DFT results

triclinic Bi2Ca3O12Pb2 (No. 1) | HSE06 | calculated lowest direct bandgap: 1.61 eV
tetragonal NbSiY (No. 129), V_{Si}^× defect | r2SCAN | formation energy of a vacancy of the most electronegative species: 3.68 eV | total magnetic moment change ΔM upon vacancy formation: 0.20 μB